Computed values

Within RPBE//rev-vdW-DF2, CH2C(CH2)O* → CH2C(CH)O* + H* on Ru(10-15) (remark: not checked against measurements) is found to have a ΔE_rxn (species adsorbed separately) of 0.07 eV.
The reaction Ru(tmm)(CO)3 → Ru(tmm)(CO)2* + CO (Ru(tmm)(CO)3 = tricarbonyl(trimethylenemethane)ruthenium) at a full inhibitor layer of butanoic acid (bound by nPrCOOH + OH* → C4H7O2* + H2O; 3.4 per nm²) on amorphous SiO2 with 4.1 OH/nm² (1.45 nm² of surface per supercell) was studied in r²SCAN+rVV10 (remark: not checked against measurements; one patch of a glass that a learned potential made; the slab has a lower form), where its reaction energy from the separated reactants to the adsorbed products equals 1.17 eV.
the reaction CHCCH* + O* → CHCC* + OH* on the Mo(111) surface was studied in RPBE//rev-vdW-DF2 (remark: not checked against measurements), where its ΔE_rxn (species adsorbed separately) equals 0.19 eV.